Calculated properties

PBEsol+DMFT predicts that a (10-10) slab of hexagonal FeGa<sub>2</sub>Al<sub>6</sub> (P-62m, hexagonal) (12.1 Å slab) has a largest screened d-shell local moment in the paramagnetic phase of 0.485 Bohr magnetons, a maximum short-time (τ = 0) d-shell moment of 1.666 Bohr magnetons and a quasiparticle mass enhancement factor m*/m<sub>b</sub> of 1.497.